Simulation summary

a collision-limit estimate on ωB97M-V//PBE0-D3(BJ) run on the gas-phase reaction Cr(PF3)5 → Cr(PF3)4 + PF3 (remark: not checked against measurements) finished: upper bound on log10(k∞/s⁻¹) at 200 °C = 1.9, upper bound on log10(k∞/s⁻¹) at 300 °C = 4.9, upper bound on log10(k∞/s⁻¹) at 400 °C = 7.0
hybrid DFT (HSE06) run on vacant O site near the interface of SiO₂ on the (001) surface of Si₀.₅Ge₀.₅ strained to Si, 5.7 Å into the amorphous SiO2 from interface 1, total charge 0, reaction: Si-Si + HF → Si-F + H-Si (remark: one path at one site in one model; the reactants have a lower arrangement; not checked against measurements) finished: activation energy of the forward reaction = 1.31 eV, reaction energy ΔEr (EFS − EIS) = -2.55 eV